With OFR2, we obtain for a substitutional Si dopant in palladium (Pd) (1/27 substitution) a density of states within about 0.4 eV of the Fermi level of 1.490 states/eV per atom. Calculations on a neutral missing Mo atom in rhombohedral NbMoCo4 (No. 166) (calculated in a cell of 36 atoms) with r2SCAN yield a density of states within about 0.4 eV of the Fermi level of 1.087 states/eV per atom, a spin polarisation near the Fermi level of -19.57 %, a net spin moment of the cell of 44.85 μB and a largest spin moment on one atom of 1.886 μB.